Formula	Symmetry	Case	Theory	Electron affinity (EA) [eV]
Cd<sub>2</sub>MgSSe<sub>2</sub>(010) surface	Imm2	t<sub>film</sub> = 12.6 Å	vdW-DF	4.2
Zn<sub>2</sub>MgTe<sub>3</sub>(010) surface	Cc	t<sub>film</sub> = 6.6 Å	r2SCAN	3.3